r²SCAN+rVV10 predicts that HfTeSe (P3m1) has a net moment of 0.00 μB per atom. r²SCAN gives a (100)-oriented monoclinic K$_3$Tb(PO$_4$)$_2$ surface (No. 11) (remark: may be polar) a surface energy of 0.88 J/m². HSE06 gives tetragonal CdZnSi$_2$P$_4$ (No. 121) a computed band gap of 1.37 eV. r²SCAN gives Heusler Co$_2$MnSb a density of 9.18 g/cm³, an energy above competing phases of -9 meV/atom, a cohesive energy of 3.97 eV/atom and a states at Fermi level of 0.20 per eV per atom.